Simulation summary

Compound & Space group & Case & Method & Remark & Result \\
\hline
orthorhombic PdSe2 & Pbca & - & optB88-vdW & doubtful: the average over energy may be far from the value at the Fermi level itself, and can even change the other way & electronic density of states near the Fermi level (within about 0.4 eV) 0.588 states/eV per atom \\
GaAlNAs & Pmm2, #25 & - & MS2 & - & electronic density of states near the Fermi level (within about 0.4 eV) 0.135 states/eV per atom \\
Al4Cu2CoIr & #35 & neutral antisite Al on the Co sublattice (Al(Co)), cell size N_atoms = 32 & DFT-PBE & - & electronic density of states near the Fermi level (within about 0.4 eV) 0.291 states/eV per atom \\
Ru-Ni-Al compound RuNiAl$_2$ & Fm-3m, #225 & - & PBE+rVV10L & - & electronic density of states near the Fermi level (within about 0.4 eV) 0.363 states/eV per atom \\
yttrium indium nitride YInN$_2$ & P4/mmm, #123 & Mg at the In position, 1/8 substitution & DFT-PBE & - & electronic density of states near the Fermi level (within about 0.4 eV) 0.193 states/eV per atom \\
Y-Ni compound YNi$_5$ & P6/mmm, #191 & - & DFT-PBE & - & electronic density of states near the Fermi level (within about 0.4 eV) 1.072 states/eV per atom; degree of spin polarisation around E$_F$ -28.05 %; maximum local spin moment 0.341 Bohr magnetons \\
CoCuSi2 & Pmc21 & - & DFT-PBEsol & - & electronic density of states near the Fermi level (within about 0.4 eV) 0.313 states/eV per atom \\
NbTi$_3$C$_2$Si$_2$ & Pmm2, #25 & neutral vacancy on the Ti sublattice (site 1 of 3), supercell size: 32 atoms & DFT (LDA) & - & electronic density of states near the Fermi level (within about 0.4 eV) 0.661 states/eV per atom \\